Computed values

Cl2 Fe2 O7 P2 in C2, reaction: cathode_Li / the RPA on a reaction (on r²SCAN's orbitals, with some energies from r²SCAN) (remark: from its rivals) / mean voltage with Li down to 1.5 V by the RPA 2.85 V
Al1 F7 Mn1 in Imma, reaction: cathode_Li / the RPA on a reaction (on r²SCAN's orbitals, with some energies from r²SCAN) (remark: from its rivals and with the correction of another form of a product) / mean voltage with Li down to 1.5 V by the RPA 3.58 V